Calculated properties

harmonic transition-state theory on optB88-vdW//rev-vdW-DF2 gives *Al(C2H5)3Cl + *Ti(CH3)Cl2 → *Al(C2H5)2Cl + *Ti(C2H5)(CH3)Cl2 on Al-terminated Al3Ti(110) (remark: the same calculation in rev-vdW-DF2 missed its lab check on barriers; the saddle is only one stage's, and another may be higher; the barrier may be too low, as DFT didn't follow the whole path; DFT didn't follow the whole path) a log10 of the forward rate constant in s⁻¹ (200 °C, per site at unit coverages) of 6.3, a log10 of the forward rate constant in s⁻¹ (300 °C, per site at unit coverages) of 7.2, a log10 of the forward rate constant in s⁻¹ (400 °C, per site at unit coverages) of 7.8 and a log10 of the backward rate constant in s⁻¹ (300 °C, per site at unit coverages) of 4.2.
harmonic transition-state theory on rev-vdW-DF2 gives the reaction Ru(EtCp)* + O* → Ru* + cyclo[C(CH2CH3)(O)CHCHCHCH]* on Ru(0001) (remark: this method missed its lab check on barriers; only an estimate, as no saddle converged) a log10 of the forward rate constant in s⁻¹ (200 °C, per site at unit coverages) of -11.2, a log10 of the forward rate constant in s⁻¹ (300 °C, per site at unit coverages) of -7.2, a log10 of the forward rate constant in s⁻¹ (400 °C, per site at unit coverages) of -4.3 and a log10 of the backward rate constant in s⁻¹ (300 °C, per site at unit coverages) of 6.8.
harmonic transition-state theory on r²SCAN+rVV10//rev-vdW-DF2 gives the surface reaction MoO2(C2H5)Cl_ads → MoO2Cl_ads + C2H5_ads over Mo(110) (remark: the same calculation in rev-vdW-DF2 missed its lab check on barriers; the barrier may be too low, as DFT didn't follow the whole path; an earlier saddle may be higher) a log10 of the forward rate constant in s⁻¹ (200 °C) of 8.4, a log10 of the forward rate constant in s⁻¹ (300 °C) of 9.1, a log10 of the forward rate constant in s⁻¹ (400 °C) of 9.6 and a log10 of the backward rate constant in s⁻¹ (300 °C, per site at unit coverages) of 5.8.
harmonic transition-state theory on rev-vdW-DF2 gives Cl loss from SiCl2* to give SiCl* and Cl* on the Si-terminated (10-11) facet of hexagonal-phase MoSi2 (remark: this method missed its lab check on barriers; the saddle has no imaginary mode on a rigid slab; the surface itself rearranges) a log10 of the forward rate constant in s⁻¹ (200 °C) of 10.0, a log10 of the forward rate constant in s⁻¹ (300 °C) of 10.4, a log10 of the forward rate constant in s⁻¹ (400 °C) of 10.6, a log10 of the backward rate constant in s⁻¹ (300 °C, per site at unit coverages) of 6.5 and a log10 of the reaction probability per collision from the gas (300 °C) of 0.0.
harmonic transition-state theory on optB88-vdW//rev-vdW-DF2 predicts that the reaction Si(CH3)2(N(C(CH3)(NCH3))(CH3))* → Me-amd* + Si(CH3)2* on Ir(111) (Me-amd: N,N'-dimethylacetamidinate) (remark: the same calculation in rev-vdW-DF2 missed its lab check on barriers) has a log10 of the forward rate constant in s⁻¹ (200 °C) of 10.0, a log10 of the forward rate constant in s⁻¹ (300 °C) of 10.6, a log10 of the forward rate constant in s⁻¹ (400 °C) of 11.0 and a log10 of the backward rate constant in s⁻¹ (300 °C, per site at unit coverages) of 5.0.
harmonic transition-state theory on RPBE//rev-vdW-DF2 predicts that the reaction CH2OH* → CH2* + OH* on Al/Sc-terminated Al3Sc(111) has a log10 of the forward rate constant in s⁻¹ (200 °C) of 6.8, a log10 of the forward rate constant in s⁻¹ (300 °C) of 7.9, a log10 of the forward rate constant in s⁻¹ (400 °C) of 8.6 and a log10 of the backward rate constant in s⁻¹ (300 °C, per site at unit coverages) of -7.4.
harmonic transition-state theory on rev-vdW-DF2 predicts that O2(ads) → 2 O(ads) on Cp-covered Rh(111) (1.3 Cp nm⁻²) (lateral cell area: 1.57 nm²) (remark: this method missed its lab check on clean surfaces' barriers) has a log10 of the forward rate constant in s⁻¹ (200 °C) of 12.5, a log10 of the forward rate constant in s⁻¹ (300 °C) of 12.6, a log10 of the forward rate constant in s⁻¹ (400 °C) of 12.7 and a log10 of the backward rate constant in s⁻¹ (300 °C, per site at unit coverages) of -9.8.
harmonic transition-state theory on r²SCAN+rVV10//rev-vdW-DF2 predicts that *SiH3SiHSiH3 → *SiH3SiH + *SiH3 on the Si-terminated (10-12) facet of NbSi2 (remark: the same calculation in rev-vdW-DF2 missed its lab check on barriers) has a log10 of the forward rate constant in s⁻¹ (200 °C) of 9.6, a log10 of the forward rate constant in s⁻¹ (300 °C) of 10.2, a log10 of the forward rate constant in s⁻¹ (400 °C) of 10.6 and a log10 of the backward rate constant in s⁻¹ (300 °C, per site at unit coverages) of 5.5.
harmonic transition-state theory on r²SCAN+rVV10//rev-vdW-DF2 predicts that the elementary step *CH3CCHC(CH2)O → *CH3CCHCCH2 + *O over Sc/Si-terminated ScSi(010) (lattice parameters ordered c < a < b) (remark: the same calculation in rev-vdW-DF2 missed its lab check on barriers) has a log10 of the forward rate constant in s⁻¹ (200 °C) of 3.5, a log10 of the forward rate constant in s⁻¹ (300 °C) of 5.2 and a log10 of the forward rate constant in s⁻¹ (400 °C) of 6.3.
harmonic transition-state theory on RPBE//rev-vdW-DF2 predicts that COOH* → CO2* + H* on W(110) has a log10 of the forward rate constant in s⁻¹ (200 °C) of 5.5, a log10 of the forward rate constant in s⁻¹ (300 °C) of 6.7, a log10 of the forward rate constant in s⁻¹ (400 °C) of 7.6 and a log10 of the backward rate constant in s⁻¹ (300 °C, per site at unit coverages) of -0.2.
harmonic transition-state theory on r²SCAN+rVV10//rev-vdW-DF2 gives the dissociation of adsorbed CH3NH into adsorbed CH2NH and H on the Co/Si-terminated CoSi2(110) surface (remark: the same calculation in rev-vdW-DF2 missed its lab check on barriers) a log10 of the forward rate constant in s⁻¹ (200 °C) of 4.4, a log10 of the forward rate constant in s⁻¹ (300 °C) of 5.8, a log10 of the forward rate constant in s⁻¹ (400 °C) of 6.8 and a log10 of the backward rate constant in s⁻¹ (300 °C, per site at unit coverages) of 8.2.
harmonic transition-state theory on RPBE//rev-vdW-DF2 predicts that cyclo[C(CHC)CHCHCHCH]_ad → CHCHC(CHC)CHCH_ad on the (0001) surface of Co has a log10 of the forward rate constant in s⁻¹ (200 °C) of 2.7, a log10 of the forward rate constant in s⁻¹ (300 °C) of 4.4, a log10 of the forward rate constant in s⁻¹ (400 °C) of 5.7 and a log10 of the backward rate constant in s⁻¹ (300 °C) of 8.9.
harmonic transition-state theory on RPBE//rev-vdW-DF2 gives the surface reaction Al(CH3)2* + CuI* ⟶ Al(CH3)2I* + Cu* on the Al-terminated (001) slab of θ-phase CuAl2 a log10 of the forward rate constant in s⁻¹ (200 °C, per site at unit coverages) of 4.1, a log10 of the forward rate constant in s⁻¹ (300 °C, per site at unit coverages) of 5.5 and a log10 of the forward rate constant in s⁻¹ (400 °C, per site at unit coverages) of 6.5.
harmonic transition-state theory on r²SCAN+rVV10//rev-vdW-DF2 predicts that the reaction CHCHC* → CCHC* + H* on Ni(111) (remark: the same calculation in rev-vdW-DF2 missed its lab check on barriers) has a log10 of the forward rate constant in s⁻¹ (200 °C) of 5.6, a log10 of the forward rate constant in s⁻¹ (300 °C) of 7.0, a log10 of the forward rate constant in s⁻¹ (400 °C) of 7.9 and a log10 of the backward rate constant in s⁻¹ (300 °C, per site at unit coverages) of 7.7.
harmonic transition-state theory on RPBE//rev-vdW-DF2 gives the reaction CH3C(CH2)CH3* → CH3C(CH2)CH2* + H* on Al-terminated RuAl(100) precovered with 1.9 tmm per nm² (1.07 nm² cell, tmm: trimethylenemethane) (remark: the reactant is unbound in this method, so this means little) a log10 of the forward rate constant in s⁻¹ (200 °C) of 3.1, a log10 of the forward rate constant in s⁻¹ (300 °C) of 4.8 and a log10 of the forward rate constant in s⁻¹ (400 °C) of 6.1.
harmonic transition-state theory on rev-vdW-DF2 gives the reaction Mo((CH3)3CN)2* → Mo((CH3)3CN)* + (CH3)3CN* on Si-terminated Mo3Si(110) (remark: this method missed its lab check on barriers) a log10 of the forward rate constant in s⁻¹ (200 °C) of -0.3, a log10 of the forward rate constant in s⁻¹ (300 °C) of 1.9, a log10 of the forward rate constant in s⁻¹ (400 °C) of 3.4 and a log10 of the backward rate constant in s⁻¹ (300 °C, per site at unit coverages) of 4.4.
harmonic transition-state theory on r²SCAN+rVV10//rev-vdW-DF2 gives the dissociation of adsorbed CH2CC into adsorbed CHCC and H on the Al/Rh-terminated RhAl(110) surface (remark: the same calculation in rev-vdW-DF2 missed its lab check on barriers) a log10 of the forward rate constant in s⁻¹ (200 °C) of 2.1, a log10 of the forward rate constant in s⁻¹ (300 °C) of 4.0, a log10 of the forward rate constant in s⁻¹ (400 °C) of 5.4 and a log10 of the backward rate constant in s⁻¹ (300 °C, per site at unit coverages) of 6.0.
harmonic transition-state theory on r²SCAN+rVV10//rev-vdW-DF2 gives H loss from adsorbed Mo(NH3)(PF3) to give Mo(NH2)(PF3)* and H* on β-Mo2N(001) with Mo/N termination (remark: the same calculation in rev-vdW-DF2 missed its lab check on barriers) a log10 of the forward rate constant in s⁻¹ (200 °C) of 5.2, a log10 of the forward rate constant in s⁻¹ (300 °C) of 6.4, a log10 of the forward rate constant in s⁻¹ (400 °C) of 7.3 and a log10 of the backward rate constant in s⁻¹ (300 °C, per site at unit coverages) of -3.6.
harmonic transition-state theory on RPBE//rev-vdW-DF2 gives the reaction SiHI3* → SiHI2* + I* on Si-terminated C49-TiSi2(021) (axes a < c < b) (remark: the saddle is mainly another motion than the bond's breaking; the reactant is unbound in this method, so this means little) a log10 of the forward rate constant in s⁻¹ (200 °C) of 10.2, a log10 of the forward rate constant in s⁻¹ (300 °C) of 10.6 and a log10 of the forward rate constant in s⁻¹ (400 °C) of 10.9.
harmonic transition-state theory on RPBE//rev-vdW-DF2 predicts that the reaction TaH2(Cp)* → TaH(Cp)* + H* on Si-terminated TaSi2(10-12) (remark: the surface itself rearranges) has a log10 of the forward rate constant in s⁻¹ (200 °C) of 12.3, a log10 of the forward rate constant in s⁻¹ (300 °C) of 12.5 and a log10 of the forward rate constant in s⁻¹ (400 °C) of 12.6.